Calculated properties

We ran MS0 on an Au atom occupying a Si lattice site (Au_{Si}) (site 2 of 2) in alpha-strontium metasilicate (C2/c) (on 1 of 6 sublattice sites) (remark: doubtful: it includes the strain energy of another functional's geometry) and found that its substitution energy is 11.04 eV.
We ran HSE12s on a (10-10)-oriented film of Fe2Ge (ca. 11 Å thick) and found that its theoretical band gap E_g is 0.00 eV.
When the (100) surface of Zn2VO4 (C2/m) (15.2 Å film) is calculated with HSE06 hybrid DFT, the net magnetic moment μ is 0.14 μB per atom.
We ran GGA-PBEsol on the (111) L12 TaRh3 surface (8.9 Å thick film) and found that its work function φ is 5.04 eV.
We ran rVV10 on an ultrathin sheet of mercury(II) selenide (HgSe) (Pnma) (2L) and found that its cleavage energy is 0.52 J/m2.
When a Cl atom occupying a Te lattice site (Cl_{Te}) (5-fold site) in Sc3Te4 (Cmmm) (on 1 of 16 sublattice sites) is calculated with r2SCAN meta-GGA, the cell length a is 8.339 Å, the b-axis length is 11.53 Å, the unit cell dimension c is 4.112 Å, the mean distance between the dopant and its 5 nearest neighbours is 2.955 Å and the lattice volume change on a per-atom basis is -1.145 %.
When the (001) surface of Ba2CuP2O8 (C2/m) (13.2 Å film) is calculated with HSE06 hybrid DFT (remark: not the ground state), the maximum spin magnetic moment on a single atom is 0.768 μB.
We ran HSE06 hybrid DFT on the (11-20) surface of Ga2Al2NP3 (P3m1) (7.3 Å film) (remark: doubtful: it includes the strain energy of another functional's geometry) and found that its specific surface energy is 0.43 J/m2.
When a neutral H interstitial in CoPd9Cu2 (P4/mmm) (48-atom cell, from the pure elements) is calculated with PET-OMat-S (machine-learned potential) (remark: not the ground state), the defect formation energy is -0.10 eV.
When a neutral Y monovacancy (V_{Y}) in Y2Ir3Ga (P6_3/mmc) (relative to the pure elements, supercell of 36 atoms) is calculated with r2SCAN meta-GGA, the defect formation energy is 3.16 eV.
We ran MS-PBEl on AlGa3Se2S2Te2 (P1) and found that its absorption edge at α = 10 μm⁻¹ is 2.818 eV, its reflectance R at λ = 589 nm is 23.62 %, its refractive index at 589 nm is 2.891, its extinction coefficient κ (λ = 589 nm) is 0.001, its refractive index at 193 nm is 1.980 and its extinction coefficient κ (λ = 193 nm) is 1.944.
When Ti2Au3 (I4/mmm) is calculated with N12, the net magnetic moment μ is 0.00 μB per atom.
We ran rev-vdW-DF2 on a Cd atom occupying a Pd lattice site (Cd_{Pd}) (next to 6 Al and 7 Pd) in Pd5Al3 (Pbam) (on 1 of 20 sublattice sites) (remark: doubtful: it includes the strain energy of another functional's geometry) and found that its substitution energy is 1.80 eV.
We ran r2SCAN meta-GGA on Ge substituting for Co in B2 CoFe (Pm-3m) (1 in 16) and found that its density of states within about 0.4 eV of the Fermi energy is 0.504 states/eV per atom, its spin polarization near E_F is -48.10 %, its total spin moment m_s of the cell is 75.13 μB and its maximum spin magnetic moment on a single atom is 3.089 μB.
When In4AlGaAs2Sb4 (C222) is calculated with HSE06 hybrid DFT, the density of states within about 0.4 eV of the Fermi energy is 0.324 states/eV per atom.
We ran HSEsol on a (101)-oriented film of Y3Rh2Sn (~10 Å thick, indexed on the ordered crystal's axes, outermost Rh replaced by Co) and found that its work function φ is 3.09 eV.
We ran DFT-LDA on the (110) surface of Zr2NbAg (P4/mmm) (7.2 Å film) (remark: doubtful: it includes the strain energy of another functional's geometry) and found that its specific surface energy is 2.05 J/m2.
When a neutral Ce vacancy in CeCr2CSi2 (P4/mmm) (24-atom cell) is calculated with GGA-PBEsol, the density of states within about 0.4 eV of the Fermi energy is 0.993 states/eV per atom.
We ran HISS on the (11-20) VCo2Si3 surface (R3m) (7.5 Å thick film) (remark: doubtful: it includes the strain energy of another functional's geometry) and found that its specific surface energy is 2.38 J/m2.
When Pd2AgSn (Fm-3m) is calculated with HSE06 hybrid DFT, the density of states within about 0.2 eV of the Fermi energy is 0.311 states/eV per atom and the average Fermi velocity is 11.57 10⁵ m/s.
We ran r2SCAN meta-GGA on W2V2S7Se (P3m1) and found that its density of states within about 0.4 eV of the Fermi energy is 0.145 states/eV per atom, its spin polarization near E_F is -48.10 % and its maximum spin magnetic moment on a single atom is 0.941 μB.
We ran WC on Mg4Hf3ZrRh4Ga4 (P-43m) (remark: doubtful: it includes the strain energy of another functional's geometry) and found that its enthalpy of mixing ΔH_mix from the F-43m end members MgHfRhGa and MgZrRhGa is -0.134 meV/atom.
We ran HSE06 hybrid DFT on a neutral In monovacancy (V_{In}) (12-fold site) in Ca3Zn8In3 (C2/m) (relative to the pure elements, supercell of 28 atoms) (remark: doubtful: it includes the strain energy of another functional's geometry) and found that its defect formation energy is 1.34 eV.
When a Sb atom occupying a Nb lattice site (Sb_{Nb}) in a sheet of NbSn3S8 (on 1 of 4 sublattice sites) is calculated with r2SCAN meta-GGA, the theoretical largest eigenvalue gap in the neighborhood of the Fermi level is 0.718 eV and the theoretical energy gap between occupied and unoccupied states is 0.334 eV.
When a neutral Ni antisite on the P site (Ni_{P}) (site 2 of 3) in Sr2CuNi3P4 (P-4m2) (relative to the pure elements, supercell of 30 atoms) is calculated with HSE06 hybrid DFT (remark: doubtful: it includes the strain energy of another functional's geometry), the defect formation energy is 1.08 eV.
When SrCaGa2 (Amm2) is calculated with HSE06 hybrid DFT, the density of states within about 0.2 eV of the Fermi energy is 0.390 states/eV per atom and the average Fermi velocity is 6.248 10⁵ m/s.
We ran WC on ZrCoZnIn (F-43m) and found that its density of states within about 0.4 eV of the Fermi energy is 0.515 states/eV per atom.
We ran HSE03 on the (110) IrGe surface (Pnma) (4.5 Å thick film) (remark: doubtful: it includes the strain energy of another functional's geometry) and found that its specific surface energy is 1.90 J/m2.
We ran r2SCAN+rVV10 on a Si atom occupying a Sb lattice site (Si_{Sb}) in Cs2SnSb2 (C2/c) (on 1 of 12 sublattice sites) (remark: doubtful: it includes the strain energy of another functional's geometry) and found that its substitution energy is 1.63 eV.
When the (110) Y3ScIn4 surface (P4/mmm) (12.9 Å thick film) is calculated with HSE06 hybrid DFT, the density of states within about 0.2 eV of the Fermi energy is 0.536 states/eV per atom.
We ran GGA-PBEsol on a neutral Sn monovacancy (V_{Sn}) in Rb2Sn2O3 (R-3m) (supercell size: 28 atoms) (remark: doubtful: the moment doesn't fit the electron count, so bands are partly filled on this k-mesh) and found that its total spin moment m_s of the cell is 0.601 μB and its maximum spin magnetic moment on a single atom is 0.042 μB.
We ran PET-OMat-S (machine-learned potential) on VNi (P4/nmm) and found that its formation enthalpy is -0.17 eV/atom.